Calculated properties

Calculations on Co₂Al₅ (No. 194) with vdW-DF3-opt2 yield a magnetic moment per atom of 0.00 μB per atom.
Calculations on MgFe₂O₄ (No. 74) with DFT-PBE yield a cell length a of 5.917 Å, a b-axis lattice constant of 5.996 Å and a c-axis lattice parameter of 8.346 Å.